Formula & System & Method & Remark & Result \\
\hline
reaction Ir(acac)(CO)2* + O* → Ir(acac)(CO)* + CO2* on Ir(111) precovered with 7.4 O per nm² & 1.61 nm² cell, acac: acetylacetonate & harmonic transition-state theory on r²SCAN+rVV10//rev-vdW-DF2 & the same calculation in rev-vdW-DF2 missed its lab check on clean surfaces' barriers; the barrier may be too low, as DFT didn't follow the whole path; may be too fast, as any rise to the separated fragments isn't counted & log10 k$_{fwd}$ (s⁻¹ per site, unit coverages) at 200 °C -5.2; log10 k$_{fwd}$ (s⁻¹ per site, unit coverages) at 300 °C -1.7; log10 k$_{fwd}$ (s⁻¹ per site, unit coverages) at 400 °C 0.7 \\
the reaction MoBr4* + SiCl3* → MoBr3* + SiBrCl3* on Si-terminated hexagonal MoSi2(10-11) & - & harmonic transition-state theory on RPBE//rev-vdW-DF2 & the surface itself rearranges & log10 k$_{fwd}$ (s⁻¹ per site, unit coverages) at 200 °C -6.1; log10 k$_{fwd}$ (s⁻¹ per site, unit coverages) at 300 °C -2.8; log10 k$_{fwd}$ (s⁻¹ per site, unit coverages) at 400 °C -0.5; base-10 logarithm of the per-site reverse rate constant in s⁻¹ at 300 °C and unit coverages -4.1 \\
reaction HI* → H* + I* on Rh(111) precovered with 1.9 acac per nm² & 1.57 nm² cell, acac: acetylacetonate & harmonic transition-state theory on r²SCAN+rVV10//rev-vdW-DF2 & the same calculation in rev-vdW-DF2 missed its lab check on clean surfaces' barriers; the saddle is mainly another motion than the bond's breaking; the slab's lower magnetic state isn't used & lg(k$_{fwd}$/s⁻¹) at 200 °C 12.5; lg(k$_{fwd}$/s⁻¹) at 300 °C 12.5; lg(k$_{fwd}$/s⁻¹) at 400 °C 12.6; base-10 logarithm of the per-site reverse rate constant in s⁻¹ at 300 °C and unit coverages -5.9 \\